Computed values

r2SCAN+rVV10//rev-vdW-DF2 gives the reaction Al(N(CH3)2)(CH3)2* → Al(N(CH3)2)(CH3)* + CH3* on Mo(321) (remark: this method puts whole depositions too far uphill) a reaction energy at infinite separation of the adsorbed species of -0.67 eV. rev-vdW-DF2//r2SCAN+rVV10 gives the reaction O-H* + HfCp(NMe2)3 → O-Hf(NMe2)3* + CpH (first ligand exchange) on α-cristobalite SiO2(101) with 4.9 single silanols per nm² (1.63 nm² cell) (remark: not checked against measurements; other bonds change too) an overall reaction energy, from separated reactants to separated products of -1.93 eV and an E(adsorbed products) − E(separated reactants), before desorption of -1.42 eV. rev-vdW-DF2//r2SCAN+rVV10 predicts that the reaction Hf(NEtMe)4 → C12H31HfN4* + H* (by C-H scission; Hf(NEtMe)4 = tetrakis(ethylmethylamido)hafnium) at a full inhibitor layer of trimethoxy(propyl)silane (bound by Si(nPr)(OMe)3 → SiC6H15O3* + ½ H2; 1.9 per nm²) on clean Ru(0001) (1.57 nm² of surface per supercell) (remark: not checked against measurements; the inhibitors move aside, over an unknown barrier) has an E(adsorbed products) − E(separated reactants) of -0.18 eV. HSE06-D3(BJ)//r2SCAN+rVV10 predicts that the reaction H* + H* → H2(g) (recombinative desorption) at two neighbouring top atoms (Ga-H and Ga-H) on H-covered GaN(0001), with one In atom in the nearest like top site that isn't bonded to the site (three out of four top-layer atoms carry H, 1.05 nm² simulation cell) (remark: not checked against measurements) has a reaction energy with products at infinite separation of 2.57 eV.